DFT results

Task: estimate the RPBE result for diffusion of the pair of substitutional Cl and a vacancy on Ru sites along the coincidence interface of RuAl(110) with Ti-terminated TiN(111) (matched at 13:21 surface cells, rotated by 11.3°, TiN strained by 1.7% and -1.2%) (remark: the same calculation in r2SCAN missed its lab check; an idealized interface).
Answer: energy of the defect at the boundary minus that of the same defect in bulk RuAl -2.03 eV